Simulation summary

- EuCdP₂O₇ (P1̄, no. 2): DFT-r2SCAN product of resistivity and electron mean free path along the least favourable axis 322 ×10⁻¹⁶ Ω m², spin polarization P of the electric current -39 %
- CuAsS (R-3m): r²SCAN+rVV10 product of resistivity and electron mean free path along the least favourable axis 24.1 ×10⁻¹⁶ Ω m²
- LaPd₂Al₄ intermetallic (Pnma, no. 62): DFT-r2SCAN product of resistivity and electron mean free path along the least favourable axis 34.2 ×10⁻¹⁶ Ω m²
- EuAg₄In₈ intermetallic (I4/mmm, no. 139): DFT-r2SCAN product of resistivity and electron mean free path along the least favourable axis 19.8 ×10⁻¹⁶ Ω m²
- platinum rhodium selenide (Pt₂RhSe₆) (C2/m, no. 12): r²SCAN+rVV10 product of resistivity and electron mean free path along the least favourable axis 54.3 ×10⁻¹⁶ Ω m²
- bismuth manganese platinum oxide (Bi₂MnPtO₈) (Cmmm, no. 65): DFT-r2SCAN product of resistivity and electron mean free path along the least favourable axis 58.3 ×10⁻¹⁶ Ω m²
- ZrPS (Immm): DFT-r2SCAN product of resistivity and electron mean free path along the least favourable axis 237 ×10⁻¹⁶ Ω m²
- tantalum iron germanide (Ta₂Fe₃Ge) (P6₃/mmc, no. 194): DFT-r2SCAN product of resistivity and electron mean free path along the least favourable axis 22.9 ×10⁻¹⁶ Ω m²
- CaRh4P2 (P42/mnm): DFT-r2SCAN product of resistivity and electron mean free path along the least favourable axis 22.8 ×10⁻¹⁶ Ω m²
- AgMo6Se8 (R-3): DFT-r2SCAN product of resistivity and electron mean free path along the least favourable axis 40.3 ×10⁻¹⁶ Ω m²
- La₄Ag₃Au intermetallic (Pm, no. 6): DFT-r2SCAN product of resistivity and electron mean free path along the least favourable axis 32.7 ×10⁻¹⁶ Ω m²
- CaHgGe (P63mc): DFT-r2SCAN product of resistivity and electron mean free path along the least favourable axis 342 ×10⁻¹⁶ Ω m²